{"formula": "clean (010) face of beta-Ga2O3", "case": "etch step *OH + *OH → *O + H2O(g) (H2O forming from OH and a neighbouring OH; once the site has reacted with 2 HF), simulation cell of 1.37 nm²", "xc": "HSE06-D3(BJ)//r2SCAN+rVV10", "remark": "the surface is metastable, as it has a lower form", "computed E_g (thin slab with surface states, after the step, any gaseous product desorbed) [eV]": 2.99, "E_HOMO − E_vac of the slab (after the step, any gaseous product desorbed) [eV]": -7.81, "vacuum-referenced energy of the slab's lowest unoccupied state after reaction and desorption of any volatile product [eV]": -4.82}
{"formula": "Zn at the Σ13 (431)[-111] symmetric tilt grain boundary in fcc Cu", "case": "Γ = 1/0.98 atoms/nm²", "xc": "RPBE", "remark": "the same calculation in r2SCAN missed its lab check", "minimum segregation energy over all sites, relative to a substitutional site in bulk Cu (negative if bound) [eV]": -0.18}
{"formula": "gaseous Zr(OMe)4(NCMe)", "case": "name: (acetonitrile)tetramethoxozirconium", "xc": "ωB97M-V//ωB97X-D3(BJ)", "residual weight of the rearranged anion's excess-electron orbital after projection onto the occupied free-atom shells [%]": 7, "rms radius of the added electron's orbital after rearrangement of the anion [angstrom]": 1.9}
{"formula": "beta-Si3N4", "case": "complex of magnesium on the silicon site and a hydrogen interstitial defect, M_tot = 1 μ_B at q = -2, M_tot = 0 μ_B at q = -3", "xc": "HISS", "remark": "one charge is never the lowest (negative U); it has rearranged away from the named sites; the pair isn't bound at some charges; such values missed their lab check", "vertical optical emission energy, conduction band to defect, charge -2 before capture [eV]": 0.52, "vertical optical ionization energy, electron to the conduction band, initial charge state -3 [eV]": 4.75, "photon energy of vertical emission on hole capture at charge -3, if radiative [eV]": 1.88, "Franck-Condon photoionization energy for hole release from charge -2 [eV]": 6.10}
{"formula": "rock-salt TiN", "sg": "Fm-3m", "case": "complex of vanadium on the titanium site and a titanium monovacancy, in the lowest-energy configuration along its migration path", "xc": "GGA-PBEsol", "remark": "a rival form or path lies close; not checked against measurements", "defect relaxation volume [Å^3]": -4.8}
{"formula": "amorphous InZnO_x (In/Zn = 1/2)", "case": "In atom (with a share of the trapped electrons; neighbours O at 2.18, 2.19, 2.20 and 2.46 Å; nearest metal Zn at 2.54 Å; 3.93 Å from the defect) at interstitial H (charge -1; as a hydroxyl; nearest metals Zn at 2.3 Å, Zn at 2.5 Å, In at 2.6 Å, In at 2.6 Å and In at 2.8 Å)", "xc": "r²SCAN", "remark": "such values missed their lab check, which had only other elements; a learned potential made the glass; it may ionize in a larger cell; metals trap two of the electrons, and in HSE06 such forms are almost never as stable as charge +1; includes a lasting rearrangement of the glass", "nuclear quadrupole interaction constant C_Q(¹¹⁵In) [MHz]": -262, "electric field gradient asymmetry parameter": 0.20}
{"formula": "cubic diamond (C)", "case": "complex of substitutional magnesium and substitutional oxygen, lowest-energy configuration for each charge state", "xc": "HSE", "(-1/-2) charge transition level above the VBM at -1.5% hydrostatic volume change [eV]": 3.966, "(-1/-2) charge transition level above the VBM at +1.5% hydrostatic volume change [eV]": 3.952, "(-1/-2) transition level above the valence band maximum under -2% biaxial (001) in-plane strain, for the lowest-energy orientation [eV]": 3.635, "(-1/-2) transition level above the valence band maximum under +2% biaxial (001) in-plane strain, for the lowest-energy orientation [eV]": 3.599, "(-1/-2) charge transition level above the VBM at -1% strain under uniaxial stress along [110], most favorable defect orientation [eV]": 3.841, "(-1/-2) charge transition level above the VBM at +1% strain under uniaxial stress along [110], most favorable defect orientation [eV]": 3.857}
{"formula": "CaF2", "sg": "Fm-3m", "case": "vacancy of F, net spin 1 μB at charge 0 and 0 μB at charge -1", "xc": "HISS", "remark": "such values missed their lab check", "structural relaxation energy of the q = 0 state from the atomic positions of the q = -1 state [eV]": 1.33, "S (q = 0, from the q = -1 geometry)": 30, "accepting-mode phonon energy ħΩ for charge state 0, along the 0/-1 configuration coordinate [meV]": 37, "structural relaxation energy of the q = -1 state from the atomic positions of the q = 0 state [eV]": 1.25, "S (q = -1, from the q = 0 geometry)": 28, "accepting-mode phonon energy ħΩ for charge state -1, along the 0/-1 configuration coordinate [meV]": 37}
{"formula": "Cu substituting for Mo at the coincidence interface of tetragonal MoSi2(110) with O-terminated α-quartz SiO2(0001)", "case": "area per solute 1.59 nm², supercell with 9:7 surface cells, rotation angle 19°, in-plane strains in SiO2 of 4.4% and 4%", "xc": "r²SCAN", "remark": "not checked against measurements; an idealized interface, with no sites tried inside the SiO2; the partner has distorted; the conductor would break within itself first; the fracture surfaces are metastable; the bare oxygen-rich face may have a lower form", "fracture-surface segregation energy of a substitutional solute relative to bulk MoSi2, solute on the MoSi2 side (negative if bound) [eV]": -4.07}
{"formula": "single In atom adsorbed on Mg(0001)", "xc": "RPBE", "remark": "the same calculation in r2SCAN+rVV10 missed its lab check on barriers", "ΔE_hop, easy direction [eV]": 0.007}
{"formula": "α-cristobalite SiO2(101) surface with 4.9 single silanol groups per nm²", "case": "Co atom (in a molecule with no bond to the surface; bonded to 5 C and Co; one of 2 alike) of intact adsorbed dicobalt hexacarbonyl tert-butylacetylene, areal coverage of 0.61 per square nanometer", "xc": "r2SCAN+rVV10", "minimum bond distance r_min(Co–C) [angstrom]": 1.74, "largest bond length d(Co–C) [angstrom]": 1.97, "Co-Co bond distance [angstrom]": 2.45, "vertical distance above the highest heavy atom of the adsorbate-free surface [angstrom]": 2.6}
{"formula": "isolated Pd adatom at a close-packed step edge of Rh(100)", "xc": "GGA-PBEsol", "d_NN(Rh) at the step foot [angstrom]": 2.59, "Bader charge at the foot of the step [e]": -0.07, "magnitude of the Hirshfeld-partitioned spin moment at the step foot [μ_B]": 0.00}